First-principles data

compound	space group	system	theory	remark	result	measured
AuAg₂Sn₄	C2/m, No. 12	-1.5% biaxial strain in the (001) plane	vdW-DF2	-	mean density of states in a window of roughly ±0.2 eV centred on E_F 0.379 states/eV per atom	-
BaPdGa₆	P4/mmm, No. 123	-1% biaxial strain in the (001) plane	DFT (PBEsol)	doubtful	mean density of states in a window of roughly ±0.2 eV centred on E_F 0.315 states/eV per atom	-
Co₂Al₃	P3̄m1, No. 164	-2% biaxial strain in the (11-20) plane	r2SCAN meta-GGA	-	mean density of states in a window of roughly ±0.2 eV centred on E_F 0.730 states/eV per atom; E_strained − E_unstrained 11.23 meV/atom; avg. in-plane stress (+ = tension) -6.967 GPa	-
Ni4Sn3Bi	Cm	-	DFT (PBEsol)	-	mean density of states in a window of roughly ±0.2 eV centred on E_F 0.496 states/eV per atom	-
WRh₂Al	P4/mmm, No. 123	-2% biaxial strain in the (100) plane	DFT-LDA	-	mean density of states in a window of roughly ±0.2 eV centred on E_F 0.285 states/eV per atom; mean Fermi speed 6.423 10⁵ m/s; E_strained − E_unstrained 19.88 meV/atom; avg. in-plane stress (+ = tension) -12.02 GPa	-
ScZr4TiPb4	P4/m	-	DFT (PBEsol)	-	mean density of states in a window of roughly ±0.2 eV centred on E_F 0.997 states/eV per atom; shear modulus (VRH average) 53.06 GPa; Hill-averaged Young's modulus 135.3 GPa; elastic stiffness constant C11 157.7 GPa; elastic stiffness constant C12 73.72 GPa; elastic stiffness constant C13 73.41 GPa	-
MoZn	I4/mmm	+2% biaxial strain in the (100) plane	r2SCAN+rVV10	-	mean density of states in a window of roughly ±0.2 eV centred on E_F 0.339 states/eV per atom; E_strained − E_unstrained 11.48 meV/atom; avg. in-plane stress (+ = tension) 6.015 GPa	-
NbPt5Zn2	I4/mmm	-1% biaxial strain in the (001) plane	DFT (PBEsol)	-	mean density of states in a window of roughly ±0.2 eV centred on E_F 0.404 states/eV per atom; E_strained − E_unstrained 2.514 meV/atom; avg. in-plane stress (+ = tension) -2.854 GPa	-
CdAg₄As₂	R3̄m, No. 166	-	HSE06 hybrid DFT	-	mean density of states in a window of roughly ±0.2 eV centred on E_F 0.084 states/eV per atom	-
Ti₂Cu₃Ag₃	Pmm2, No. 25	+1.2% biaxial strain in the (001) plane	r2SCAN meta-GGA	-	mean density of states in a window of roughly ±0.2 eV centred on E_F 0.684 states/eV per atom; E_strained − E_unstrained 2.610 meV/atom; avg. in-plane stress (+ = tension) 2.410 GPa	-
Ga₃O	P6₃22, No. 182	-	r2SCAN meta-GGA	-	mean density of states in a window of roughly ±0.2 eV centred on E_F 0.164 states/eV per atom	-
AmOBr	-	two-dimensional structure, +0.75% biaxial strain in its plane	DFT (PBEsol)	doubtful	mean density of states in a window of roughly ±0.2 eV centred on E_F 1.670 states/eV per atom; spin polarisation near the Fermi level 100 %	-
L11 PtCo	R3̄m, No. 166	-	DFT-LDA	-	mean density of states in a window of roughly ±0.2 eV centred on E_F 1.126 states/eV per atom; mean Fermi speed 3.791 10⁵ m/s; spin polarisation near the Fermi level -63.54 %; largest atomic spin magnetic moment 1.802 Bohr magnetons	PtCo (CuAuI type, P4/mmm): ordered moment = 1.6 μB (for Co, atomically ordered)
HfAu₄Zn	F4̄3m, No. 216	-	HSE06 hybrid DFT	-	mean density of states in a window of roughly ±0.2 eV centred on E_F 0.244 states/eV per atom	-
Ag₅Zn₃	Cmmm, No. 65	on the lattice of Pt5Zn3	r2SCAN meta-GGA	-	mean density of states in a window of roughly ±0.2 eV centred on E_F 0.254 states/eV per atom	-
Sr₂PtAl	R3m, No. 160	-1.2% biaxial strain in the (0001) plane	DFT (PBEsol)	-	mean density of states in a window of roughly ±0.2 eV centred on E_F 0.806 states/eV per atom; mean Fermi speed 4.088 10⁵ m/s; E_strained − E_unstrained 1.935 meV/atom; avg. in-plane stress (+ = tension) -0.938 GPa	-
La₅P₄S	Immm, No. 71	-	PBEsol+U	-	mean density of states in a window of roughly ±0.2 eV centred on E_F 0.231 states/eV per atom	-
TaRu₂Al₅	I4/mmm, No. 139	-	LDA (VWN)	-	mean density of states in a window of roughly ±0.2 eV centred on E_F 0.621 states/eV per atom	-
Zn4NiCuGa2	P4/mmm	-	r2SCAN meta-GGA	-	mean density of states in a window of roughly ±0.2 eV centred on E_F 0.313 states/eV per atom	-
SrPdCu₄	P6̄m2, No. 187	-1.5% biaxial strain in the (0001) plane	r2SCAN meta-GGA	doubtful: the k-mesh, or the interpolation on it, may be too coarse	mean density of states in a window of roughly ±0.2 eV centred on E_F 0.272 states/eV per atom	-
PtLi₅	C2/m, No. 12	-	optPBE-vdW	-	mean density of states in a window of roughly ±0.2 eV centred on E_F 0.388 states/eV per atom	-
Y₃AgO	P4/mbm, No. 127	-	DFT (PBEsol)	-	mean density of states in a window of roughly ±0.2 eV centred on E_F 0.732 states/eV per atom; shear modulus (VRH average) 46.69 GPa; Hill-averaged Young's modulus 119.2 GPa; elastic stiffness constant C11 159.5 GPa; elastic stiffness constant C12 51.71 GPa; elastic stiffness constant C13 58.94 GPa	-
Co2NiPd3	P3m1	on the lattice of Co2NiCu3	TPSS	-	mean density of states in a window of roughly ±0.2 eV centred on E_F 0.928 states/eV per atom; spin polarisation near the Fermi level -63.31 %; largest atomic spin magnetic moment 1.897 Bohr magnetons	-
Ni2In-type MnFeGe	P63/mmc	-	DFT-LDA	-	mean density of states in a window of roughly ±0.2 eV centred on E_F 1.178 states/eV per atom; spin polarisation near the Fermi level -19.13 %; largest atomic spin magnetic moment 2.420 Bohr magnetons	-